Computed values

HSE06 gives SnPdF$_{6}$ (space group Fm$\bar{3}$m) a net magnetization of 0.00 μ_B/atom.